DFT results

Task: estimate the DD-PBE0 on HSE06 geometries result for a substitutional N impurity at the O site neighboring a substitutional N impurity at the O site (N_O–N_O) in monoclinic ZrO2 [P21/c] (charge +2, spin 1, on the O site with 3 Zr at a mean 2.09 Å and the O site with 3 Zr at a mean 2.09 Å, about C1 symmetry, nucleus: Zr with 6 O at 2.03 to 2.31 Å and 1 N at 2.35 Å, 3.13 Å from the atom with the most spin) (remark: the ground state is unsure; the isotropic part lacks core polarization).
Answer: b(⁹¹Zr) (axial hf coupling, A∥ = a + 2b) -3.80 MHz